Simulation summary

At the PBE+U level, tetragonal NbCoF6 [#132] shows a net spin moment of 0.25 μ_B/atom.
At the hybrid DFT (HSE06) level, trigonal titanium dichloride (TiCl2) [#164] (remark: doubtful) shows a net spin moment of 0.08 μ_B/atom.
At the RPBE level, orthorhombic PdCo3B2 [#42] (-3% uniaxial strain parallel to [001]) shows a net spin moment of 0.53 μ_B/atom.
At the DFT-PBE level, tetragonal Co2WTi [#123] (fixed TiWRu2 cell) shows a net spin moment of 0.33 μ_B/atom.